Computed values

rev-vdW-DF2 predicts that Ir(acac)(CO)2_ad → Ir(CH3C(O)CC(CH3)O)(CO)2_ad + H_ad on iridium (111) bearing 11.2 preadsorbed Al per nm² (1.61 nm² cell, acac: acetylacetonate) (remark: this method missed its lab check on clean surfaces' barriers; the surface itself rearranges; a bond is so stretched that an adsorbate may be little more than its pieces; the layer rearranges into a higher form than its reference, and a lower one may exist; it may split as it lands; the barrier may be far too high, as the path may not begin at the reactant's lowest pose; the search may have missed a lower arrangement of the layer; the barrier may be too low, as DFT didn't follow the whole path) has an E_a from the adsorbed reactant of 1.25 eV. RPBE//rev-vdW-DF2 gives splitting of Ru(CO)4* into Ru(CO)3* and CO* on the (0001) face of ruthenium with preadsorbed hydrogen at 9.8 × 10¹⁴ cm⁻² (1.02 nm² cell) (remark: a ligand is bound by another atom than usual; it may split as it lands) an E_a from the adsorbed reactant of 0.06 eV. RPBE//rev-vdW-DF2 gives splitting of WO(C2H4)Cl3* into co-products WOCl3* and C2H4* on the (110) face of tungsten (remark: only an estimate, as no saddle converged) an E_a from the adsorbed reactant of 0.93 eV. RPBE//rev-vdW-DF2 gives the dissociation step *Hf(CH3)2 → *Hf(CH3) + *CH3 on the (100) facet of HfN terminated by both Hf and N an E_a from the adsorbed reactant of 1.32 eV. optB88-vdW//rev-vdW-DF2 predicts that CH2CHNCCH2(ads) → CH2CNCCH2(ads) + H(ads) on CoSi2(110) with mixed Co/Si termination (remark: the same calculation in rev-vdW-DF2 missed its lab check; the surface itself rearranges) has an E_a from the adsorbed reactant of 0.96 eV. r2SCAN+rVV10//rev-vdW-DF2 predicts that the reaction Al(hfac)* → Al* + hfac* on Rh(100) (hfac: hexafluoroacetylacetonate) (remark: the same calculation in rev-vdW-DF2 missed its lab check; a lower path, on which other bonds change too, may exist) has an E_a from the adsorbed reactant of 1.53 eV. r2SCAN+rVV10//rev-vdW-DF2 predicts that Al(CH2CHCH2)(C2H5)2(ads) → Al(C2H5)2(ads) + CH2CHCH2(ads) on Ni2Al3(10-11) with Al termination (remark: the same calculation in rev-vdW-DF2 missed its lab check) has an E_a from the adsorbed reactant of 0.14 eV and a saddle-point energy with respect to the gaseous reactant of -2.33 eV. optB88-vdW//rev-vdW-DF2 gives *SiHC(CH3)(NCH3)2 → *SiC(CH3)(NCH3)2 + *H over Co(0001) (remark: the same calculation in rev-vdW-DF2 missed its lab check) an E_a from the adsorbed reactant of 0.08 eV. rev-vdW-DF2 gives release of N,N'-dimethylacetamidinate from adsorbed Al(Me-amd)(CH3)2 as Me-amd*, leaving Al(CH3)2*, on Al/Ru-terminated RuAl(110) (Me-amd: N,N'-dimethylacetamidinate) (remark: this method missed its lab check; further bonds break past the saddle) an E_a from the adsorbed reactant of 0.10 eV and a saddle-point energy with respect to the gaseous reactant of -1.99 eV. RPBE//rev-vdW-DF2 gives the reaction MoO2F2* → MoO2F* + F* on Mo(110) precovered with 14.3 Al per nm² (1.12 nm² cell) (remark: an adsorbed state may be short-lived; it may split as it lands) an E_a from the adsorbed reactant of 0.01 eV. rev-vdW-DF2 predicts that the reaction cyclo[C(CH3)(SiI2)CHCHCHCH]* → (MeCp)* + SiI2* on Si-terminated HfSi(210) (axes b < c < a) (remark: this method missed its lab check) has an E_a from the adsorbed reactant of 0.92 eV. RPBE//rev-vdW-DF2 predicts that the reaction (MeCp)* → cyclo[C(CH2)CHCHCHCH]* + H* on Si-terminated ZrSi2(021) (axes c < a < b) has an E_a from the adsorbed reactant of 1.31 eV. optB88-vdW//rev-vdW-DF2 gives the formation of AlI2* and I* from AlI3* on the Al/Rh-terminated RhAl(110) slab at an initial coverage of 15.8 Rh* per nm² (1.01 nm² cell) (remark: the same calculation in rev-vdW-DF2 missed its lab check on clean surfaces' barriers; the surface itself rearranges; a bond is so stretched that an adsorbate may be little more than its pieces; an adsorbed state may be short-lived; it may split as it lands; a ligand has nearly left the adsorbed molecule) an E_a from the adsorbed reactant of 0.25 eV. rev-vdW-DF2 predicts that the reaction CH2CHCH2O* → CH2CHCHO* + H* on Ni(111) (remark: this method missed its lab check) has an E_a from the adsorbed reactant of 0.45 eV. rev-vdW-DF2 predicts that SiH2I2* → SiH2I* + I* on Mo3Si(110), Si-terminated, 3.0 CO nm⁻² precoverage (1.35 nm² cell) (remark: this method missed its lab check on clean surfaces' barriers; it may split as it lands) has an E_a from the adsorbed reactant of 0.16 eV. r2SCAN+rVV10//rev-vdW-DF2 gives the bond-breaking step SiCl3OH* → SiCl3* + OH* on the Mo/Si-terminated (110) slab of tetragonal MoSi2 (remark: the same calculation in rev-vdW-DF2 missed its lab check) an E_a from the adsorbed reactant of 0.94 eV and a saddle-point energy with respect to the gaseous reactant of -0.63 eV. optB88-vdW//rev-vdW-DF2 gives the SiH3N(C(CH3)(NCH3))(CH3)* → Me-amd* + SiH3* step on NiSi(010) (Ni/Si termination, axes b < a < c) (Me-amd: N,N'-dimethylacetamidinate) (remark: the same calculation in rev-vdW-DF2 missed its lab check; it probably has a faster way to split) an E_a from the adsorbed reactant of 0.42 eV and a saddle-point energy with respect to the gaseous reactant of -1.55 eV. r2SCAN+rVV10//rev-vdW-DF2 predicts that the reaction Al(C2H5)3* → Al(C2H5)2* + C2H5* on Al/Sc-terminated Al3Sc(111) precovered with 2.5 (MeCp) per nm² (2.03 nm² cell) (remark: the same calculation in rev-vdW-DF2 missed its lab check on clean surfaces' barriers; the surface itself rearranges; the layer rearranges into a higher form than its reference, and a lower one may exist; may include a further rebuilding of the surface) has an E_a from the adsorbed reactant of 1.00 eV. optB88-vdW//rev-vdW-DF2 gives the reaction CCCCC* → CCC* + C2* on Al/Cu-terminated η2-CuAl(001) (axes b < c < a) (remark: the same calculation in rev-vdW-DF2 missed its lab check; the barrier may be far too high, as the path may not begin at the reactant's lowest pose) an E_a from the adsorbed reactant of 1.85 eV. rev-vdW-DF2 gives H transfer to the surface (CH3* → CH2* + H*) on the Al-terminated Al3Ti(110) slab with a preadsorbed C layer of 12.1 atoms nm⁻² (1.4 nm² cell) (remark: this method missed its lab check on clean surfaces' barriers; the surface itself rearranges; the layer rearranges into a lower form than its reference; the layer has a lower arrangement that the search missed; counts from the reactant's rearranged layer; the search may have missed a lower arrangement of the layer; may include a further rebuilding of the surface) an E_a from the adsorbed reactant of 1.16 eV. rev-vdW-DF2 predicts that WF6(a) → WF5(a) + F(a) on Si-terminated t-WSi2(112) predosed to a coverage of 18.5 W atoms/nm² (1.24 nm² cell) (remark: this method missed its lab check on clean surfaces' barriers; an adsorbed state may be short-lived; it may split as it lands; the layer is metastable; only an estimate, as no saddle converged) has an E_a from the adsorbed reactant of 0.03 eV. rev-vdW-DF2 gives CHCHCCHCHCC(ads) → CHCHCCHCH(ads) + C2(ads) on NiAl(100) with Al termination (remark: this method missed its lab check) an E_a from the adsorbed reactant of 1.17 eV. rev-vdW-DF2 predicts that the reaction Ru(chd)(CO)3* → Ru(cyclo[CH2CHCHCHCHCH])(CO)3* + H* on Ru/Si-terminated CsCl-type RuSi(110) (chd: 1,3-cyclohexadiene) (remark: this method missed its lab check; the barrier may be too low, as DFT didn't follow the whole path; the barrier may be far too high, as the path may not begin at the reactant's lowest pose) has an E_a from the adsorbed reactant of 2.10 eV. optB88-vdW//rev-vdW-DF2 gives the elementary step CCCC(C)O* → CCCCC* + O* on the Al/Cu-terminated θ-CuAl2(101) surface (remark: the same calculation in rev-vdW-DF2 missed its lab check; the surface itself rearranges) an E_a from the adsorbed reactant of 0.78 eV.